Simulation summary

CaCo2Si3 [Cmcm] was studied in r2SCAN+rVV10, where its density equals 4.75 g/cm³, its energy above competing phases equals 16 meV/atom, its cohesive energy equals 4.97 eV/atom and its states at Fermi level equals 0.31 per eV per atom. L12 TaIr₃ was studied in DFT (r2SCAN), where its density equals 21.24 g/cm³, its energy above competing phases equals -160 meV/atom, its cohesive energy equals 8.08 eV/atom and its states at Fermi level equals 0.28 per eV per atom. As measured, it has a density of 20.6 g/cm³ (approximate). rock-salt niobium(IV) carbide [Fm-3m] (without spin polarization) was studied in r2SCAN+rVV10, where its density equals 7.77 g/cm³, its cohesive energy equals 7.89 eV/atom and its states at Fermi level equals 0.348 per eV per atom. Experimentally, NbC (NaCl type, Fm-3m) has a cohesive energy of 8.25 eV per atom. Experimentally, NbC (cubic, Fm-3m) has a density of 7.82 g/cm³ (theoretical (fully dense)). TaCu₃ [Pm-3m] was studied in DFT (r2SCAN), where its density equals 11.47 g/cm³, its cohesive energy equals 4.52 eV/atom and its states at Fermi level equals 1.422 per eV per atom. zinc-blende GaBi [F-43m] was studied in r2SCAN+rVV10, where its density equals 7.34 g/cm³, its energy above competing phases equals 5 meV/atom, its cohesive energy equals 2.78 eV/atom and its states at Fermi level equals 0.05 per eV per atom. Within DFT (r2SCAN), Cu₂GaBO₄ [I-4] is found to have a density of 5.78 g/cm³, an energy above competing phases of 182 meV/atom and a cohesive energy of 4.98 eV/atom. Within DFT (r2SCAN), ScVSi [P4/nmm] is found to have a density of 4.14 g/cm³, an energy above competing phases of 2 meV/atom, a cohesive energy of 5.14 eV/atom and a states at Fermi level of 0.50 per eV per atom. Within r2SCAN+rVV10, Ge₃Te₂S [P3m1] is found to have a density of 5.65 g/cm³, an energy above competing phases of 81 meV/atom and a cohesive energy of 3.44 eV/atom. Within r2SCAN+rVV10, Hf₄ZnGa₁₀Al [P4mm] is found to have a density of 9.49 g/cm³, an energy above competing phases of 25 meV/atom, a cohesive energy of 4.33 eV/atom and a states at Fermi level of 0.21 per eV per atom. Within DFT (LDA), Ta₃Al [Cmcm] is found to have a density of 14.23 g/cm³, an energy above competing phases of 40 meV/atom and a states at Fermi level of 0.47 per eV per atom. Sr-åkermanite (distrontium magnesium disilicate) was studied in r2SCAN+rVV10, where its density equals 3.72 g/cm³, its energy above competing phases equals -8 meV/atom and its cohesive energy equals 6.23 eV/atom. Within DFT (r2SCAN), Li5Cu2Si2 [P-3m1] is found to have a density of 3.01 g/cm³, an energy above competing phases of -19 meV/atom, a cohesive energy of 3.06 eV/atom and a states at Fermi level of 0.13 per eV per atom. Ta4AlC2 [Cmcm] was studied in DFT (r2SCAN), where its density equals 13.33 g/cm³, its energy above competing phases equals 113 meV/atom, its cohesive energy equals 7.76 eV/atom and its states at Fermi level equals 0.35 per eV per atom. Y₂AsS [R-3m] was studied in DFT (r2SCAN), where its density equals 5.16 g/cm³, its energy above competing phases equals 2 meV/atom, its cohesive energy equals 5.59 eV/atom and its states at Fermi level equals 0.30 per eV per atom. Within r2SCAN+rVV10, elpasolite-type (NH₄)₂NaGaF₆ is found to have a density of 2.71 g/cm³, an energy above competing phases of -10 meV/atom and a cohesive energy of 3.75 eV/atom. Li2Mn2O3 [R-3m] was studied in r2SCAN+U, where its density equals 4.21 g/cm³ and its energy above competing phases equals 5 meV/atom. Within r2SCAN+rVV10, Cu₁₆Hg₇OsSi₈Te₂₄S₈ [Cm] is found to have a density of 6.40 g/cm³, an energy above competing phases of 96 meV/atom and a cohesive energy of 3.33 eV/atom. Within DFT (r2SCAN), Sr7Au5 [C2/m] is found to have a density of 6.32 g/cm³, a cohesive energy of 3.15 eV/atom and a states at Fermi level of 0.51 per eV per atom. Within DFT (r2SCAN), Hg8Cd7PtO16 [C2/m] is found to have a density of 9.51 g/cm³, an energy above competing phases of 39 meV/atom and a cohesive energy of 2.72 eV/atom. Within DFT (r2SCAN), ZrTaP [Pnma] is found to have a density of 9.90 g/cm³, an energy above competing phases of -64 meV/atom, a cohesive energy of 6.81 eV/atom and a states at Fermi level of 0.45 per eV per atom. Within DFT (r2SCAN), Ag₂GeSe₂S [Cmc2₁] is found to have a density of 5.42 g/cm³, an energy above competing phases of 23 meV/atom and a cohesive energy of 3.19 eV/atom. Within DFT (r2SCAN), Pd₅Ga₂Si [Pbam] is found to have a density of 10.04 g/cm³, an energy above competing phases of 37 meV/atom, a cohesive energy of 4.48 eV/atom and a states at Fermi level of 0.35 per eV per atom. Within DFT (r2SCAN), Nb₃Al₃C [Fd-3m] is found to have a density of 6.02 g/cm³, an energy above competing phases of 34 meV/atom, a cohesive energy of 5.89 eV/atom and a states at Fermi level of 0.39 per eV per atom. GdCrO₄ (gadolinium chromate(V)) [I4₁/amd] was studied in DFT (r2SCAN), where its density equals 5.57 g/cm³, its energy above competing phases equals -14 meV/atom and its cohesive energy equals 5.94 eV/atom. Pb₂UTeO₈ [P2₁/c] was studied in r2SCAN+rVV10, where its density equals 8.57 g/cm³, its energy above competing phases equals -21 meV/atom and its cohesive energy equals 5.14 eV/atom. Within DFT (r2SCAN), KPO₂NH [R-3] is found to have a density of 2.49 g/cm³, an energy above competing phases of -31 meV/atom and a cohesive energy of 4.53 eV/atom. Within r2SCAN+rVV10, La₂Mg₂Sb₃ [C2/m] is found to have a density of 5.54 g/cm³, an energy above competing phases of 50 meV/atom, a cohesive energy of 3.92 eV/atom and a states at Fermi level of 0.59 per eV per atom. Within DFT (r2SCAN), YBi₃O₆ [R-3] is found to have a density of 7.79 g/cm³, an energy above competing phases of 88 meV/atom and a cohesive energy of 4.66 eV/atom. Within r2SCAN+U, Ba8CdNi7F32 [P1] is found to have a density of 5.17 g/cm³ and an energy above competing phases of 10 meV/atom. Ca₂RhZn₃ [R-3m] was studied in r2SCAN+rVV10, where its density equals 5.73 g/cm³, its energy above competing phases equals 24 meV/atom, its cohesive energy equals 2.95 eV/atom and its states at Fermi level equals 0.56 per eV per atom. TeSe₃O [P1] was studied in r2SCAN+rVV10, where its density equals 4.94 g/cm³, its energy above competing phases equals 111 meV/atom and its cohesive energy equals 2.92 eV/atom. Within DFT (r2SCAN), CsCu3Te3 [Cmcm] is found to have a density of 5.56 g/cm³, an energy above competing phases of 31 meV/atom, a cohesive energy of 3.13 eV/atom and a states at Fermi level of 0.39 per eV per atom.